[optB88-vdW//r2SCAN+rVV10] amorphous HfO2 surface bearing 6.7 OH groups per nm², reaction AlMe2(OiPr) → AlMe(OiPr)* + Me* (AlMe2(OiPr) = isopropoxodimethylaluminium), simulation cell cross-section 1.19 nm² (remark: r2SCAN+rVV10 missed its lab check on barriers; one patch of a glass that a learned potential made): TS energy relative to separated reactants = -1.75 eV
[HSE06-D3(BJ)//r2SCAN+rVV10] amorphous Al2O3 surface bearing 7.2 OH groups per nm², reaction O-H* + Ru(EtCp)2 → O-Ru(EtCp)* + EtCpH (Ru(EtCp)2 = bis(ethylcyclopentadienyl)ruthenium) at a full inhibitor layer of acetic acid (bound by AcOH + OH* → C2H3O2* + H2O; 5.4 per nm²), less one molecule per cell,, simulation cell cross-section 1.11 nm² (remark: not checked against measurements; from a constrained structure, not a true saddle; one patch of a glass that a learned potential made; the reference layer relaxed to a lower form; the slab has a lower form): TS energy relative to separated reactants = 1.93 eV, activation energy E_a referenced to the adsorbed state = 2.88 eV, E_TS(inhibited) − E_TS(uninhibited), each at its best site = 0.98 eV
[rev-vdW-DF2//r2SCAN+rVV10] SiOCH model surface of methylated a-SiO2 (2.8 Si-CH3/nm², 1.4 OH/nm²), reaction O-H* + Hf(NMe2)4 → O-Hf(NMe2)3* + HNMe2 (Hf(NMe2)4 = tetrakis(dimethylamido)hafnium) at a full inhibitor layer of butylphosphonic acid (bound by BuPO3H2 + OH* → PC4H10O3* + H2O; 0.7 per nm²), simulation cell cross-section 1.45 nm² (remark: not checked against measurements; one patch of a glass that a learned potential made; the slab may have a lower form; the top may be a constrained point on the way into the layer): TS energy relative to separated reactants = -0.29 eV
[rev-vdW-DF2//r2SCAN+rVV10] bare C54-TiSi2(001) slab, reaction [C5H4N]* + Ru(tmm)(CO)3 → [C5H4N]Ru(tmm)(CO)2* + CO (Ru(tmm)(CO)3 = tricarbonyl(trimethylenemethane)ruthenium) at a full inhibitor layer of pyridine (bound by pyridine → C5H4N* + H*; 3.8 per nm²), simulation cell cross-section 1.57 nm² (remark: not checked against measurements; from a constrained structure, not a true saddle; the slab has a lower form): TS energy relative to separated reactants = 3.62 eV, activation energy E_a referenced to the adsorbed state = 4.19 eV
[rev-vdW-DF2 on r2SCAN+rVV10 geometries] amorphous silicon oxyfluoride (SiOF) whose F atomic fraction is 7% (represented by Si36F8O68), reaction Si-F + HCl → Si-Cl + HF of one molecule with one Si-F bond, mean of representative bonds, n = 3 (remark: barely checked against measurements; the glass is a bond-switching model; probably about 0.2 eV too low, to judge by coupled cluster on molecules): transition state energy E_TS (referenced to the free gas and pristine glass) = 1.51 eV, energy barrier relative to the most stable pre-reaction complex at the bond = 1.83 eV
[optB88-vdW//r2SCAN+rVV10] pristine Mo(110), reaction MoO2Cl2 → MoO2Cl* + Cl* at a full inhibitor layer of C6H6 (bound by C6H6 → C6H5* + ½ H2; 2.6 per nm²), simulation cell cross-section 1.54 nm² (remark: not checked against measurements; from a constrained structure, not a true saddle; the inhibitors move aside, over an unknown barrier; the top may be a constrained point on the way into the layer): TS energy relative to separated reactants = -0.93 eV
[optB88-vdW//r2SCAN+rVV10] pristine W(110), reaction AlMe2(OiPr) → AlC4H10O* + CH3* (AlMe2(OiPr) = isopropoxodimethylaluminium) at a full inhibitor layer of bis(dimethylamino)dimethylsilane (bound by SiMe2(NMe2)2 → SiC4H12N* + C2H6N*; 1.3 per nm²), less one molecule per cell,, simulation cell cross-section 1.48 nm² (remark: not checked against measurements): TS energy relative to separated reactants = -2.36 eV, activation energy E_a referenced to the adsorbed state = 0.03 eV, E_TS(inhibited) − E_TS(uninhibited), each at its best site = 0.18 eV, E(adsorbed products) − E(separated reactants) = -2.58 eV
[r2SCAN+rVV10] model ruthenium native oxide, disordered RuO2 on Ru(0001), OH density 3.8 per nm², reaction [C6H6N]* + Ru(tmm)(CO)3 → [C6H6N]Ru(tmm)(CO)2* + CO (Ru(tmm)(CO)3 = tricarbonyl(trimethylenemethane)ruthenium) at a full inhibitor layer of aniline (bound by aniline + OH* → C6H6N* + H2O; 3.8 per nm²), simulation cell cross-section 1.57 nm² (remark: not checked against measurements; from a constrained structure, not a true saddle; one patch of a glass that a learned potential made): TS energy relative to separated reactants = 2.93 eV, activation energy E_a referenced to the adsorbed state = 3.47 eV
[r2SCAN+rVV10] pristine Ru(0001), reaction Hf(MeCp)2Me(OMe) → C14H19HfO* + H* (by C-H scission; Hf(MeCp)2Me(OMe) = methoxo(methyl)bis(methylcyclopentadienyl)hafnium) at a full inhibitor layer of ethanol (bound by EtOH → C2H5O* + ½ H2; 5.7 per nm²), less one molecule per cell,, simulation cell cross-section 1.57 nm² (remark: not checked against measurements; an unconfirmed saddle; the inhibitors move aside, over an unknown barrier): TS energy relative to separated reactants = 0.09 eV, activation energy E_a referenced to the adsorbed state = 0.79 eV, E_TS(inhibited) − E_TS(uninhibited), each at its best site = 2.41 eV
[rev-vdW-DF2 on r2SCAN+rVV10 geometries] amorphous SiCN:H with a hydrogen content of 39 at.% (simulation cell Si36N22C28H54), reaction Si-N + H2O → Si-OH + H-N of one molecule with one Si-N bond, for one typical 1.72 Å bond joining the target Si (neighbors: 3 N, 1 C) to the leaving N (neighbors: 1 H, 2 Si, angles to this bond 118° and 128°) (remark: barely checked against measurements; the glass is a bond-switching model; other bonds change too; probably about 0.2 eV too low, to judge by coupled cluster on molecules; leaves out any barrier to the bond's final parting): transition state energy E_TS (referenced to the free gas and pristine glass) = 1.67 eV, energy barrier relative to the most stable pre-reaction complex at the bond = 1.90 eV
[optB88-vdW//r2SCAN+rVV10] pristine Cu(111), reaction HfCp(NMe2)3 → C11H22HfN3* + H* (by C-H scission; HfCp(NMe2)3 = (cyclopentadienyl)tris(dimethylamido)hafnium) at a full inhibitor layer of pyrrole (bound by pyrrole → C4H4N* + ½ H2; 4.0 per nm²), less one molecule per cell,, simulation cell cross-section 1.48 nm² (remark: not checked against measurements): TS energy relative to separated reactants = -0.60 eV, activation energy E_a referenced to the adsorbed state = 0.70 eV, E_TS(inhibited) − E_TS(uninhibited), each at its best site = -0.07 eV
[HSE06-D3(BJ)//r2SCAN+rVV10] a-WO3 surface (4.1 OH nm⁻²) representing the native oxide of tungsten, reaction Ru(tmm)(CO)3 → Ru(tmm)(CO)2* + CO (Ru(tmm)(CO)3 = tricarbonyl(trimethylenemethane)ruthenium) at a full inhibitor layer of trimethoxy(propyl)silane (bound by Si(nPr)(OMe)3 + H* → SiC5H13O2* + CH4O; 2.0 per nm²), less one molecule per cell,, simulation cell cross-section 1.46 nm² (remark: not checked against measurements; from a constrained structure, not a true saddle; one patch of a glass that a learned potential made): TS energy relative to separated reactants = 1.36 eV, activation energy E_a referenced to the adsorbed state = 2.24 eV, E_TS(inhibited) − E_TS(uninhibited), each at its best site = 0.31 eV